FeSi2 in Cmce by derived from AMSET without the carriers' screening of phonons (r²SCAN's bands fitted to HSE06's, with spin-orbit coupling), and from the phonons' Boltzmann equation (r²SCAN) → peak n-type ZT at 900 K with the lattice thermal conductivity scaled from 300 K 0.14
Al1 Fe1 H2 O4 in Pmn2₁, temperature: 300 by r²SCAN+rVV10 → proportion of heat-carrying phonon scattering due to four-phonon interactions in an r2SCAN BTE calculation at 300 K 7.5 %, κ-weighted median phonon MFP (r2SCAN, BTE, 300 K) 46.8 nm